Computed values

Calculations on NH2 on Ru(10-15) with 1.2 chd nm⁻² preadsorbed (1.69 nm² cell, chd: 1,3-cyclohexadiene) with rev-vdW-DF2 (remark: this method missed its lab check on clean surfaces; the clean surface's cell may differ in width) yield a change in adsorption energy relative to the clean surface (positive = weaker binding) of 0.17 eV.

With RPBE//rev-vdW-DF2, we obtain for CH2CHCHCH2-precovered Mo(110) (1.8 CH2CHCHCH2 per nm²) with adsorbed CHOH (periodic surface cell of 1.12 square nanometres) (remark: the same calculation in rev-vdW-DF2 missed its lab check on clean surfaces; an adsorbed state may be short-lived; the layer has a lower arrangement that the search missed) a change in adsorption energy relative to the clean surface (positive = weaker binding) of 0.02 eV.